tungsten disilicide [Fm-3m] / TPSS (remark: doubtful: it includes the strain energy of another functional's geometry) / energy relative to the P6222 structure 903.3 meV/atom
Mg2Ni [Fm-3m] / LDA (VWN) (remark: doubtful: it includes the strain energy of another functional's geometry) / energy relative to the P6222 structure 239.9 meV/atom
stishovite (silica) [P42/mnm] / PBE / energy relative to the P6222 structure 183.5 meV/atom
α-quartz GeO2 [P3121] / AM05 (remark: doubtful: it includes the strain energy of another functional's geometry) / energy relative to the P6222 structure -59.89 meV/atom